Computed values

Ir(111), with a quarter layer of O in fcc hollows (2×2), recoil ejection of IrO from the surface, kick along the outward normal to the group IrO as a whole with ligands that it shared with its neighbours, which has 9 Ir-Ir and 2 O-Ir bonds to the surface and whose Ir lies 1.22 Å below the highest atom, 1.02 nm² cell at 0 K, one trajectory after a recoil of 9.908 eV
functional: r2SCAN molecular dynamics
magnetic moment within the IrO's atomic spheres (at 17.04 fs): 0.00 μB
magnetic moment within the IrO's atomic spheres (at 38.04 fs): 0.00 μB
magnetic moment within the IrO's atomic spheres (at 59.04 fs): 1.55 μB
magnetic moment within the IrO's atomic spheres (at 83.04 fs): 1.69 μB
magnetic moment within the IrO's atomic spheres (at 115.93 fs): 1.65 μB
magnetic moment within the IrO's atomic spheres (at 154.93 fs): 2.34 μB